Simulation summary

PBEsol ΔSCF on r2SCAN+rVV10 geometries gives a C atom (bonded to O and 3 C) of intact adsorbed tBuOH on bare Rh(111) (coverage 1.01 per nm²) (remark: not checked against measurements) a core-level C 1s binding-energy shift (relative to C bonded to O and 3 C in gaseous tBuOH, after adding the adsorbate-free surface's work function) of -0.40 eV.

PBEsol ΔSCF on r2SCAN+rVV10 geometries gives a C atom (in C8H13Pt; bonded to H and 2 C, and to 2 Mo of the surface) of the adsorbed product of the step Pt(MeCp)Me3 → Pt(MeCp)Me2* + Me* on adsorbate-free Mo(110) (surface concentration Γ = 0.89 nm⁻²) (remark: not checked against measurements; the product may have lower forms) a core-level C 1s binding-energy shift (relative to C bonded to H, 2 C and Pt in gaseous Pt(MeCp)Me3, C-C 1.43 Å, C-Pt 2.33 Å, after adding the adsorbate-free surface's work function) of -1.06 eV.

r2SCAN ΔSCF on r2SCAN+rVV10 geometries gives a C atom (in a molecule with no bond to the surface; bonded to 2 H, N and C) of intact adsorbed BuNH2 on SiO2(101) (α-cristobalite, OSiMe3: 2.4 nm⁻², OH: 2.4 nm⁻²) (surface concentration Γ = 0.61 nm⁻²) (remark: not checked against measurements; one of several forms of this termination) a core-level C 1s binding-energy shift (relative to C bonded to 2 H, N and C in gaseous BuNH2) of -0.74 eV, an initial-state part of the C 1s shift (relative to C bonded to 2 H, N and C in gaseous BuNH2) of 0.25 eV and a final-state (screening) part of the C 1s shift (relative to C bonded to 2 H, N and C in gaseous BuNH2) of -0.99 eV.

r2SCAN ΔSCF on r2SCAN+rVV10 geometries predicts that a C atom (bonded to H, 2 C and Mo, and to W of the surface; C-C 1.43 Å, C-Mo 2.26 Å, C-surface W 2.45 Å) of intact adsorbed Mo(C6H6)2 on bare W(110) (coverage 0.88 per nm²) (remark: not checked against measurements; partly dissociated, with a bond stretched by over 18%) has a core-level C 1s binding-energy shift (relative to C bonded to H, 2 C and Mo in gaseous Mo(C6H6)2, after adding the adsorbate-free surface's work function) of -0.15 eV, an initial-state part of the C 1s shift (relative to C bonded to H, 2 C and Mo in gaseous Mo(C6H6)2, after adding the adsorbate-free surface's work function) of 2.29 eV and a final-state (screening) part of the C 1s shift (relative to C bonded to H, 2 C and Mo in gaseous Mo(C6H6)2, after adding the adsorbate-free surface's work function) of -2.44 eV.

PBEsol ΔSCF on r2SCAN+rVV10 geometries gives a C atom (bonded to 3 H and Si; one of 3 alike) of intact adsorbed SiMe3(NMe2) on Ir(111)-(2×2)-O (θ = 1/4, fcc sites) (surface concentration Γ = 0.98 nm⁻²) (remark: not checked against measurements; at best metastable, as a reacted form is lower) a core-level C 1s binding-energy shift (relative to C bonded to 3 H and Si in gaseous SiMe3(NMe2), after adding the adsorbate-free surface's work function) of -0.15 eV.

PBEsol ΔSCF on r2SCAN+rVV10 geometries gives a C atom (in C11H24N3Zr; bonded to 3 H and N; one of 6 alike) of reacted ZrCp(NMe2)3 (turned into C11H24N3Zr (with H from the slab, on O)) on hydroxylated (001) surface of anatase TiO2 with 4.7 terminal OH groups per nm² (surface concentration Γ = 0.78 nm⁻²) (remark: not checked against measurements; the real surface's full reconstruction is left out; other products may be lower) a ΔBE(C 1s) relative to C bound to 3 H and N in CpZr(NMe2)3 vapor of -0.17 eV.

r2SCAN ΔSCF on r2SCAN+rVV10 geometries gives a C atom (in C5H2F5O2; bonded to 3 F and C) of reacted hexafluoroacetylacetone (enol) (split into C5H2F5O2 (on Al and N) and F (on Al)) on pristine AlN(10-10) (surface concentration Γ = 1.08 nm⁻²) (remark: not checked against measurements; other products may be lower; less sure, as electrons probably drifted into a level that the hole pulls down) a C 1s core-level shift (CLS) referenced to C in gas-phase hfacH bound to 3 F and C with bond lengths to heavy atoms of 1.34, 1.34, 1.34 and 1.52 Å of -1.83 eV and a final-state (screening) part of the C 1s shift (relative to C bonded to 3 F and C in gaseous Hhfac, 1.34, 1.34, 1.34 and 1.52 Å from its heavy neighbours) of -1.81 eV.

r2SCAN ΔSCF on r2SCAN+rVV10 geometries predicts that a C atom (in C4H10AlO; bonded to 3 H and Al) of the adsorbed product of the step AlMe2(OiPr) → AlMe(OiPr)* + Me* on pristine TiN(100) (surface concentration Γ = 0.86 nm⁻²) (remark: not checked against measurements; the program warned about the relaxation's electronic state; the product may have lower forms; the hole is probably overscreened in this small cell) has a C 1s core-level shift vs. C bonded to 3 H and Al in gaseous AlMe2(OiPr) (adsorbate-free surface work function added) of -2.06 eV and a final-state (screening) part of the C 1s shift (relative to C bonded to 3 H and Al in gaseous AlMe2(OiPr), after adding the adsorbate-free surface's work function) of -2.13 eV.

PBEsol ΔSCF on r2SCAN+rVV10 geometries predicts that a C atom (bonded to H and 2 C, and to Si of the surface) of intact adsorbed pyridine on clean (11-20) surface of the 4H polytype of SiC (surface concentration Γ = 0.93 nm⁻²) (remark: not checked against measurements) has a core-level C 1s binding-energy shift (relative to C bonded to H and 2 C in gaseous pyridine, 1.39 and 1.39 Å from its heavy neighbours) of -1.46 eV.

r2SCAN ΔSCF on r2SCAN+rVV10 geometries gives a C atom (bonded to 3 H and C; 1.8 Å above the adsorbate-free surface's top heavy atom) of intact adsorbed GaEt3 on bare m-ZrO2(-111) surface (surface concentration Γ = 0.75 nm⁻²) (remark: not checked against measurements) a C 1s binding energy shift relative to C bonded to 3 H and C in gas-phase GaEt3 of -0.70 eV, an initial-state part of the C 1s shift (relative to C bonded to 3 H and C in gaseous GaEt3) of 0.63 eV and a C 1s CLS, final-state part, vs. C bonded to 3 H and C in GaEt3(g) of -1.33 eV.

PBEsol ΔSCF on r2SCAN+rVV10 geometries predicts that a C atom (in a molecule with no bond to the surface; bonded to 3 C and Ru; one of 2 alike) of intact adsorbed Ru(EtCp)2 on a-Si3N4 with 4.3 NH2 sites and 4.3 NH sites per nm² of surface (surface concentration Γ = 0.86 nm⁻²) (remark: not checked against measurements; one small patch, and a learned potential made the glass; the surface is metastable, as it has a lower form) has a core-level C 1s binding-energy shift (relative to C bonded to 3 C and Ru in gaseous Ru(EtCp)2) of -1.00 eV.

HSE06 ΔSCF on r2SCAN+rVV10 geometries gives a C atom (bonded to 2 H, N and C; C-N 1.48 Å, C-C 1.52 Å) of intact adsorbed Hf(NEtMe)4 on fluorinated monoclinic HfO2(-111), with 18.3 F per nm² (coverage 0.76 per nm²) (remark: not checked against measurements; the surface is metastable, as it has a lower form; a bond of the surface opens) a carbon 1s core-electron binding energy shift (ΔCEBE) from C bonded to 2 H, N and C in gaseous tetrakis(ethylmethylamino)hafnium of 1.66 eV.